{"formula": "tetragonal ZnMnF₄", "sg": "#109", "xc": "r2SCAN", "density [g/cm³]": 4.43, "cohesive energy [eV/atom]": 4.11}
{"formula": "tetragonal CsNdRu₄As₄", "sg": "#123", "xc": "r2SCAN", "remark": "4f moments left out", "net moment [μB per atom]": 0.00}